Q: What does HSE06 give for Zr on Mo's site beside a vacancy of Te in free-standing monolayer 2H-MoTe2?
A: The most stable charge with Fermi level in mid gap is -1 e, the highest stable charge is 1 e and the lowest stable charge is -2 e.

Task: estimate the r2SCAN ΔSCF on r2SCAN+rVV10 geometries result for an O atom (bonded to N, and to Hf of the surface) of intact adsorbed N2O on hydroxylated monoclinic HfO2(-111), with 2.3 terminal OH and 2.3 bridging OH per nm² (coverage 0.76 per nm²) (remark: not checked against measurements).
Answer: initial-state part of the O 1s shift (relative to O bonded to N in gaseous N2O) 0.67 eV

Task: estimate the r2SCAN+rVV10 result for Sn(OtBu)4 adsorbed on α-cristobalite SiO2(101) with 4.9 single silanols per nm² (adsorbed without dissociation, 0.61/nm²) (remark: this method missed its lab check).
Answer: adsorption energy (negative if bound) -1.23 eV

Q: What does r2SCAN give for an O vacancy with added 2 F near the interface of orthorhombic Hf0.5Zr0.5O2(100) on amorphous SiO2 (in orthorhombic Hf0.5Zr0.5O2, 0.7 Å from interface 1) (remark: one site in one model; shallow levels aren't counted)?
A: The stable charge across the gap of orthorhombic Hf0.5Zr0.5O2 is 0.00 e.

Task: estimate the PBEsol on r2SCAN+rVV10 geometries result for a short-circuited Mo(110)/Hf0.5Zr0.5O2(001)/Mo(110) capacitor with a polar Pca2_1 film (abrupt-interface single-domain slab with 8 cation planes, ordered cation arrangement, film lattice imposed in plane on bcc Mo, zero of polarization at cubic fluorite, 1/2 N inserted at the top interface per topmost cation, P toward the top electrode) (remark: not checked against measurements).
Answer: out-of-plane electric field in the film (negative if it opposes the polarization) -0.3 MV/cm

Task: estimate the rev-vdW-DF2 result for molybdenum trichloride (MoCl3) (C2/c, monoclinic) (remark: not checked against measurements; open d shells are described poorly without a U).
Answer: harmonic enthalpy of formation at 298 K (from solid Mo and Cl2 gas at 1 bar) -1.047 eV/atom

Task: estimate the HSE06 result for a-In-Ga-O (In:Ga = 1:2) containing an F_i defect (mean over 5 sites with 1 In + 1 Ga around the defect's anion, Fermi level at the conduction band minimum, against ½F2) (remark: a learned potential made the glass; not checked against measurements).
Answer: formation energy (charge -1) -3.29 eV

Task: estimate the r2SCAN+rVV10 on rescaled rev-vdW-DF2 geometries result for the F adatom on the mixed Ni/Si-terminated NiSi(111) surface (axes b < a < c, 1.3 F atoms/nm², most stable site) (remark: the same calculation in rev-vdW-DF2 missed its lab check on pure metals).
Answer: adsorption energy (F taken from gaseous HF minus ½ H2, negative if exothermic) -2.01 eV

Task: estimate the r2SCAN+rVV10//rev-vdW-DF2 result for CCCC(a) → CCC(a) + C(a), CoAl(110), Al/Co termination (remark: not checked against measurements; the energy of spin polarization is rev-vdW-DF2's; the program warned about an electronic state; the slab's lower magnetic state isn't used).
Answer: reaction energy (each species adsorbed separately) 0.12 eV

Task: estimate the r2SCAN with a full core hole result for an O atom (of a hydroxyl; neighbours Ga at 1.89 Å (which has 4 O), Zn at 2.04 Å (5 O); H at 1.005 Å; 1.0 Å from the defect) at interstitial H (charge +1; as a hydroxyl; nearest metals Zn at 2.3 Å, Ga at 2.4 Å, Zn at 2.9 Å, Zn at 3.0 Å and In at 3.0 Å) in amorphous In-Ga-Zn oxide (In:Ga:Zn = 2:1:1) (1 eV broadening, energy scale calibrated to ZnO's measured peak) (remark: not checked against measurements; a learned potential made the glass; the structure isn't a minimum in HSE06).
Answer: peak cross-section of the O K-edge absorption (1st of 4 peaks) 0.88 Mb, peak cross-section of the O K-edge absorption (2nd of 4 peaks) 1.10 Mb, peak cross-section of the O K-edge absorption (3rd of 4 peaks) 1.09 Mb and peak cross-section of the O K-edge absorption (4th of 4 peaks) 0.34 Mb

Q: What does LAK on r2SCAN geometries give for an In atom (bonded to 6 O; to 5 O without the defect; 3.54 Å from the defect) at an O vacancy holding one H (charge +1; as H on metal; the missing O was bonded to 2 In, 1 Ga and 1 Zn; nearest metals Ga at 1.8 Å, In at 2.1 Å, Zn at 2.5 Å, In at 2.5 Å and In at 3.6 Å) in amorphous phase of In-Ga-Zn-O with 2:3:1 cation stoichiometry (remark: such values missed their lab check, which had only other elements; a learned potential made the glass)?
A: The quadrupole coupling C_Q of ¹¹⁵In is 362 MHz.

Task: estimate the LDA result for GaN (wurtzite), Ti content 12.5% of cation sites, compensating cation vacancies 4.17% of cation sites (no applied stress, one SQS realization with cell contents Ga40Ti6N48) (remark: not checked against measurements).
Answer: electromechanical coupling kt² 3.0 %

Task: estimate the B2GP-PLYP-D3(BJ)//ωB97X-D3(BJ) result for dissociative ionization of gaseous OCH2CF3 into CF3CH2 + O⁺ + 2 e⁻ by electron impact (parent molecule: 2,2,2-trifluoroethoxyl radical) (remark: not checked against measurements).
Answer: thermochemical threshold energy at 0 K 17.40 eV

Task: estimate the B2GP-PLYP-D3(BJ)//ωB97X-D3(BJ) result for e + FeBr → Fe+ + Br- + e (ion-pair production, gas phase) (remark: not checked against measurements; a ground state's spin is unsure).
Answer: thermochemical threshold energy at 0 K 7.37 eV

Task: estimate the transition-state theory on r2SCAN+rVV10 result for the reaction N-H* + MoO2Cl2 → N-MoO2Cl* + HCl at a full inhibitor layer of benzenethiol (bound by PhSH + NH2* → C6H5S* + NH3; 3.4 per nm²) on amorphous Si3N4 with 4.3 NH2 and 4.3 NH per nm² (1.16 nm² cell, gas at 10 Pa) (remark: not checked against measurements; its edge-sharing tetrahedra may be unusually reactive; one patch of a glass that a learned potential made; the slab has a lower form; with estimated vibrations).
Answer: log10 of the rate constant of desorption of the gaseous product in s⁻¹ (400 °C) 12.9 and log10 of the reaction probability per collision (400 °C) -10.4

Task: estimate the HSE06 on r2SCAN geometries result for an In atom (bonded to 4 O; to 5 O without the defect; 2.97 Å from the defect) at interstitial H (charge -1; as H on metal; nearest metals In at 1.9 Å, Ga at 2.4 Å, In at 2.6 Å, Ga at 2.9 Å and In at 3.0 Å) in a-In-Ga-O (cation ratio In:Ga = 2:1) (remark: such values missed their lab check, which had only other elements; a learned potential made the glass; usually not the lowest form at this charge).
Answer: quadrupole coupling C_Q of ¹¹⁵In -221 MHz

Task: estimate the RPBE//r2SCAN+rVV10 result for the etch step HF(g) → F (on 1 Ru) + H (on 1 O) (HF splitting its H-F bond, starting over Ru and O) on clean (110) surface of RuO2 (surface area of 1.18 nm² per cell) (remark: not checked against measurements; its electronic state is in doubt; r2SCAN+rVV10's magnetism here may be an artefact).
Answer: reaction energy (from the separated reactants to the product) -1.07 eV

Task: estimate the rev-vdW-DF2 result for Al(N(CH3)2)(CH3)2 adsorbed on Al-terminated Al3Ta(110) (remark: this method missed its lab check; some starts fell apart, so it may be short-lived).
Answer: adsorption energy (negative if bound) -1.96 eV and formation energy (against Al(s), CH4(g), NH3(g) and H2(g)) 0.88 eV

Task: estimate the rev-vdW-DF2 result for F_Si in CoSi(100) (Co/Si-terminated, site depth 0.6 Å) (F shifts off the site during geometry optimization) (remark: metastable, as the impurity lies lower away from the site).
Answer: height of F above the clean surface's top atoms 0.72 Å, displacement of F from the lattice site 1.75 Å, distance from F to the nearest Co 1.92 Å, Bader charge of F -0.69 e and largest displacement of a host atom 0.11 Å

Task: estimate the r2SCAN+rVV10 result for the reaction SiMe3(NMe2) → C5H14NSi* + H* (by C-H scission, on the surface's metal atoms; SiMe3(NMe2) = (dimethylamino)trimethylsilane) on Ru(0001) + (2×2)-O_hcp at θ = 1/4 (A = 1.01 nm² per cell) (remark: not checked against measurements).
Answer: reaction energy (from the separated reactants to the adsorbed products) -0.85 eV

Task: estimate the transition-state theory on RPBE with r2SCAN+rVV10's prefactor result for an individual F atom on an uncovered TiN(100) substrate (remark: the same calculation in r2SCAN+rVV10 missed its lab check on barriers; the program warned about an electronic state).
Answer: rate per path of hopping in the easiest direction (25 °C) 0.0010 s⁻¹, rate per path of hopping in the easiest direction (100 °C) 1.4 s⁻¹, rate per path of hopping in the easiest direction (250 °C) 5100 s⁻¹ and rate per path of hopping in the easiest direction (400 °C) 490000 s⁻¹

Q: What does HSE06 give for an O atom (bonded to 1 H at 0.97 Å, 1 Zn at 2.21 Å and 2 In at 2.25 to 2.27 Å; bonded to the added H; 1.8 Å into the amorphous InGaZnO4 from the interface) at an O vacancy with added H (charge +2; spin moment 1 μB; 1.4 Å into the amorphous InGaZnO4 from the interface) in a stack of SiO2 on InGaZnO4 (both amorphous) (remark: one small model of the interface; includes a wider rearrangement of the stack; atoms move off their sites; the passivant doesn't stay bonded at the defect)?
A: The intrinsic-atomic-orbital (IAO) charge of O (ground state) is -0.83 e.

Task: estimate the RPBE//rev-vdW-DF2 result for SiBr3CH3(ads) → SiBr3(ads) + CH3(ads) on Si-terminated t-WSi2(112).
Answer: energy of the transition state relative to the gas-phase reactant 1.85 eV

Q: What does r2SCAN give for interstitial Co (Co_i) diffusion in 4H-silicon carbide (path: the lowest for long-range travel within one plane, charge 0) (remark: the supercell may bias an open shell's anisotropy; not checked against measurements)?
A: The lowest principal value of the saddle's elastic dipole less the ground state's orientation average (positive if it expands the crystal) is -0.4 eV, the middle principal value of the saddle's elastic dipole less the ground state's orientation average (positive if it expands the crystal) is 9.7 eV and the highest principal value of the saddle's elastic dipole less the ground state's orientation average (positive if it expands the crystal) is 16.2 eV.

Q: What does r2SCAN give for the intrinsic stacking fault on (111) in zinc sulphide (ZnS) (F-43m, cubic) (ε∥ = −2% (biaxial, in-plane, tension positive))?
A: The expansion normal to the fault is 0.015 Å and the step in an electron's potential energy across the fault (going towards the cation face) is 0.003 eV.

Task: estimate the ωB97M-V/SMD//B3LYP-D4 result for the hydrolysis of the Si–H bond of SiHF2-H in water (associative reaction in pure water with 3 more waters included explicitly) (remark: this method missed its lab check; the change with temperature is unreliable).
Answer: Gibbs energy barrier at 80 °C (largest rise from the reactants or any minimum reached first) 74.3 kJ/mol, log10 of the Eyring rate per bond in s⁻¹ (80 °C, in pure water) 1.9, Gibbs energy barrier at 160 °C (largest rise from the reactants or any minimum reached first) 86.1 kJ/mol and log10 of the Eyring rate per bond in s⁻¹ (160 °C, in pure water) 2.6

Task: estimate the r2SCAN+rVV10 result for lone Ca adatom on a suspended 1H-MoS2 sheet, one layer thick, with a 21.8° tilt boundary of pentagons and heptagons with S-S bonds (at its final position after adsorption) (remark: the spin state depends on the k-mesh).
Answer: Hirshfeld moment of Ca 0.00 μB and net spin moment 2 μB

Task: estimate the r2SCAN result for a Ga atom (bonded to 5 O at 1.86 to 2.11 Å) in a-Ga-Zn-O (cation ratio Ga:Zn = 1:1) (defect-free quenched configuration #2) (remark: such values missed their lab check; a learned potential made the glass).
Answer: quadrupole coupling C_Q of ⁷¹Ga -15.0 MHz and field-gradient asymmetry η 0.32

Q: What does r2SCAN + a Boltzmann size-effect model give for Os (P63/mmc) ((10-10) top surface, current in that plane and perpendicular to [-12-10], single crystal with fully diffuse surfaces) (remark: not checked against measurements)?
A: The square-wire resistivity at 295 K (5 nm wide) is 10.2 μΩ cm, the square-wire resistivity at 295 K (10 nm wide) is 8.07 μΩ cm and the square-wire resistivity at 295 K (20 nm wide) is 6.91 μΩ cm.

Task: estimate the r2SCAN with semicore states result for a Ga atom (bonded to 4 O at 1.82 to 1.95 Å) in InGaZnO4 (amorphous, low density, 5.24 g/cm³) (defect-free quenched configuration #1) (remark: such values missed their lab check; a learned potential made the glass).
Answer: quadrupole coupling C_Q of ⁷¹Ga 25.0 MHz

Q: What does rev-vdW-DF2 give for Si2Cl6(ads) on clean Mo(110) (coverage 0.89 per nm², reacted: split into 2 × SiCl (on Mo) and 4 × Cl (on Mo), 1 Si-Si and 4 Si-Cl bonds opened) (remark: the same calculation in r2SCAN+rVV10 missed its lab check; other products may be lower)?
A: The reactive adsorption energy from the gas (negative if exothermic) is -8.48 eV.

Task: estimate the RPBE result for an isolated Cu adatom on Ta(110) whose top layer contains In at a fraction of 1/4 (remark: not checked against measurements; the added element's arrangement is assumed).
Answer: hopping diffusion barrier in the easiest direction 0.699 eV